First-principles data

We ran HISS on an O vacancy near the interface in HfO₂/SiO₂/Si(110) (0.8 Å into the amorphous SiO2 from interface 1, the upper (110) face of Si against SiO2, at a site bonded to 2 Si) (remark: one site in one model; the same calculation in HSE06 missed its lab check) and found that its transition level above valence band of Si (+1/0) is 0.43 eV.